## PtCuAl3 in I4mm
PET-OMat-S (machine-learned potential) results
ΔE_f: -0.42 eV atom⁻¹

## monoclinic HfO2 in P21/c
WC results
remark: doubtful: it includes the strain energy of another functional's geometry
ΔE_f: -3.64 eV atom⁻¹
experiment: formation enthalpy -1144.7 kJ/mol (monoclinic, 298 K)